When a Sb atom (in Cl2Sb; bonded to 2 Cl, and to O of the surface) of the adsorbed product of the step O-H* + SbCl3 → O-SbCl2* + HCl on hydroxylated α-Al2O3(0001) termination with 15.3 μ-OH/nm² (adsorbed at an areal density of 0.73/nm²) is calculated with r²SCAN ΔSCF on r²SCAN+rVV10 geometries (remark: its lab check passed, but had no case like this; its calibration, in a metal, may not carry over; the product may have lower forms; less sure, as electrons probably drifted into a level that the hole pulls down), the BE(Sb 3d5/2) relative to E_vac of the surface prior to adsorption (single-line experimental calibration) is 534.54 eV. When a Zn atom (neighbours O at 1.93, 2.05 and 2.31 Å; H at 1.60 Å; nearest metal Ga at 2.83 Å; 1.6 Å from the defect) at interstitial H (charge -1; as H on metal; nearest metals Zn at 1.6 Å, Zn at 1.8 Å, Zn at 2.9 Å, In at 3.3 Å and Ga at 3.5 Å) in amorphous In-Ga-Zn-O (In:Ga:Zn = 1:2:1) is calculated with HSE06 ΔSCF on r²SCAN geometries (remark: not checked against measurements; a learned potential made the glass; usually not the lowest form at this charge; includes a lasting rearrangement of the glass; without the cell's charged background, about 0.2 eV higher per unit of positive charge), the core-electron binding energy shift ΔCEBE of Zn 2p from the Zn mean in the defect-free film is 0.44 eV. We ran HSE on the Y-Y pair (Y_Hf–Y_Hf) in m-hafnium dioxide (charge -1, spin 1/2, about C1 symmetry, nucleus: O with 2 Hf at 1.99 to 2.12 Å and 1 Y at 2.17 Å, 2.9 Å from the atom with the most spin) (remark: a lower, rearranged state exists) and found that its PAW-sphere p spin population of the atom is 0.025 electrons. When Sn on Hf's site in HfSiO4 (I41/amd) (charge +1, spin 1/2, about C1 symmetry, nucleus: Sn with 7 O at 2.04 to 2.22 Å, part of the defect, 2.81 Å from the atom with the most spin) is calculated with HSE (remark: the isotropic part lacks core polarization), the isotropic ¹¹⁹Sn hyperfine coupling constant A_iso is 41.8 MHz and the anisotropic ¹¹⁹Sn hyperfine coupling constant b (A∥ = a + 2b) is 2.83 MHz. We ran DD-PBE0 on HSE06 geometries on a Li-for-Zr substitution (Li_Zr) in baddeleyite (zirconium oxide) (charge -2, spin 1/2, about C1 symmetry, nucleus: Zr with 7 O at 2.05 to 2.25 Å, 2.23 Å from the atom with the most spin) (remark: this charge is never the stable one; the isotropic part lacks core polarization) and found that its b(⁹¹Zr) (axial hf coupling, A∥ = a + 2b) is 0.52 MHz. When an Au-for-Hf substitution (Au_Hf) in ordered Hf0.5Zr0.5O2 (Pc) (total magnetization (μB): 1 for q = 0, 0 for q = -1) is calculated with DD-r²SCAN (remark: the host also self-traps holes; such values missed their lab check), the emission linewidth at 0 K for hole capture by the -1 charge state is 0.47 eV. We ran transition-state theory on rev-vdW-DF2//r²SCAN+rVV10 on the reaction MeOH → OMe* + H* (dissociative adsorption) on clean anatase TiO2(101) (in-plane supercell area of 1.16 nm²) (remark: r2SCAN+rVV10 missed its lab check on barriers) and found that its log_10 k(100 °C) for barrier crossing by the adsorbed reactant (k in s⁻¹) is 7.0, its log_10 k(200 °C) for barrier crossing by the adsorbed reactant (k in s⁻¹) is 8.2, its log_10 k(300 °C) for barrier crossing by the adsorbed reactant (k in s⁻¹) is 9.0 and its log_10 k(400 °C) for barrier crossing by the adsorbed reactant (k in s⁻¹) is 9.6. When F⁻-mediated splitting of Sn(OH)3-OSn(OH)3 (SnO2 model cluster) at its Sn–O bond under aqueous conditions (pathway with the entering group first bound to the metal, at 1 M etchant with 3 more explicit waters) is calculated with ωB97M-V/SMD//B3LYP-D4 (remark: this method missed its lab check; the change with temperature is unreliable; the metal has fewer neighbors than in many solids, so may react far more easily than its film; the metal may hold too few waters; ωB97M-V's barriers on metals are below measured ones; forms with a further bridge, which can be much lower, were left out), the activation free energy at 80 °C (largest rise from the reactants or any earlier minimum) is 48.7 kJ mol⁻¹ and the log10 k (Eyring, per bond, k in s⁻¹, 80 °C, 1 M etchant) is 5.7.